Computed values

Mg2SbN [No. 166] by HSE12+SOC -> calculated band gap 0.0 eV
Cu3Te [No. 221] by TM -> calculated band gap 0.0 eV
InN (indium mononitride) [No. 216], -1.2% uniaxial deformation along [111] by hybrid DFT (HSE06) -> calculated band gap 0.5 eV; vs measured: unstrained InN (zincblende, F-43m): band gap = 0.61 eV (direct)
Ti2Ba3O7 [No. 42], -2.25% uniaxial deformation along [010] by RS-DDH+SOC -> calculated band gap 4.4 eV
ZnBeSeTe [No. 25] by DD-r2SCANH -> calculated band gap 2.6 eV
Zn3Ni2CoZr3 [No. 189] by DFT (PBEsol) -> calculated band gap 0.0 eV
ZnLaGe [No. 129] by DFT (PBEsol) -> calculated band gap 0.0 eV
SnHgSeTe [P63mc] by hybrid DFT (HSE06) -> calculated band gap 0.6 eV